Calculated properties

* Σ31 (651)[-111] symmetric tilt grain boundary in diamond-cubic Si: PBEsol (remark: from thin grains and few k-points, so it can be tenths of an eV off; may depend on the cell's size) highest occupied level relative to the bulk valence band maximum -0.04 eV, lowest empty level relative to the bulk conduction band minimum 0.20 eV
* Σ11 (441)/(-2-25)[1-10] asymmetric tilt grain boundary in rock-salt MgO: PBEsol (remark: from thin grains and few k-points, so it can be tenths of an eV off; the two grains' band edges are offset, which narrows the gap) highest occupied level relative to the bulk valence band maximum 0.36 eV, lowest empty level relative to the bulk conduction band minimum -1.09 eV